Simulation summary

[r2SCAN] Ag4Ni3Ir [#160]: average DOS within approximately ±0.2 eV of the Fermi level = 0.746 states/eV per atom, spin polarization near EF = -52.84 %, largest local magnetic moment (spin contribution) = 0.823 μ_B
[HSE06+D3(BJ)] C6H22Br4N2Sn [#2], at 1 GPa: theoretical bandgap = 5.25 eV
[r2SCAN+rVV10] NbSr2AlO6 [#123], P4/mmm configuration, 67% heteroatomic pairs (remark: doubtful: it includes the strain energy of another functional's geometry): formation energy per atom = -3.37 eV per atom
[PET-MAD-S 1.6 (machine-learned potential)] PdHfSi [#62], biaxially strained by -3% in the (001) plane: strain energy = 29.69 meV atom⁻¹, mean in-plane stress (negative in compression) = -10.36 GPa
[HSE06] WVB4 [#47]: theoretical bandgap = 0.00 eV
[HSE06] NiCo5Fe2 [#139]: V/N = 11.7 Å^3/atom
[HSE06] ZnPb2S3 [#139] (remark: doubtful: it includes the strain energy of another functional's geometry): formation energy per atom = -0.55 eV per atom
[EAM (force field)] Al2W5Ti [#115]: Voigt–Reuss–Hill shear modulus = 101.5 GPa, Hill-averaged Young's modulus = 268.7 GPa, C11 = 441.5 GPa, C12 = 154.8 GPa, C13 = 156.8 GPa, C33 = 463.0 GPa